Calculated properties

According to transition-state theory on r2SCAN+rVV10, pinacolborane adsorbed on methylated amorphous SiO2 (a model of SiOCH), with 2.8 Si-CH3 and 1.4 OH per nm² (1.45 nm² cell) (remark: not checked against measurements; one patch of a glass that a learned potential made; the slab may have a lower form) has a Arrhenius activation energy of molecular desorption (250 °C) of 0.66 eV, a log10 of the prefactor of molecular desorption in s⁻¹ (250 °C) of 17.3, a log10 of the rate constant of molecular desorption in s⁻¹ (150 °C) of 9.5, a log10 of the rate constant of molecular desorption in s⁻¹ (250 °C) of 11.0, a log10 of the rate constant of molecular desorption in s⁻¹ (350 °C) of 12.0 and a log10 of the rate constant of molecular desorption in s⁻¹ (450 °C) of 12.7. According to transition-state theory on optB88-vdW//r2SCAN+rVV10, 2,2,6,6-tetramethyl-3,5-heptanedione (enol) adsorbed on bare Ru(0001) (1.57 nm² cell) (remark: not checked against measurements) has a Arrhenius activation energy of molecular desorption (250 °C) of 1.93 eV, a log10 of the rate constant of molecular desorption in s⁻¹ (150 °C) of -2.8, a log10 of the rate constant of molecular desorption in s⁻¹ (250 °C) of 1.7, a log10 of the rate constant of molecular desorption in s⁻¹ (350 °C) of 4.7 and a log10 of the rate constant of molecular desorption in s⁻¹ (450 °C) of 6.8. According to transition-state theory on r2SCAN+rVV10, HfCl4 adsorbed on a full inhibitor layer of butylphosphonic acid (bound by BuPO3H2 + OH* → PC4H10O3* + H2O; 4.7 per nm²) on non-crystalline Ta2O5 with 4.7 surface OH groups per square nanometer (cell footprint 1.27 nm²) (remark: not checked against measurements; one patch of a glass that a learned potential made; the slab has a lower form; with estimated vibrations) has a Arrhenius activation energy of molecular desorption (250 °C) of 0.39 eV, a log10 of the prefactor of molecular desorption in s⁻¹ (250 °C) of 16.5, a log10 of the rate constant of molecular desorption in s⁻¹ (150 °C) of 11.8 and a log10 of the rate constant of molecular desorption in s⁻¹ (250 °C) of 12.7. At the transition-state theory on rev-vdW-DF2//r2SCAN+rVV10 level, MoCl5 adsorbed on a full inhibitor layer of butyl(dimethylamino)dimethylsilane (bound by SiMe2(nBu)(NMe2) → SiC8H20N* + ½ H2; 2.0 per nm²) on clean tungsten (110) surface (cell footprint 1.48 nm²) (remark: not checked against measurements; its electronic state is in doubt; the inhibitors move aside, over an unknown barrier; with estimated vibrations) shows a Arrhenius activation energy of molecular desorption (400 °C) of 5.20 eV, a log10 of the rate constant of molecular desorption in s⁻¹ (250 °C) of -31.4, a log10 of the rate constant of molecular desorption in s⁻¹ (400 °C) of -20.2 and a log10 of the rate constant of molecular desorption in s⁻¹ (550 °C) of -13.1.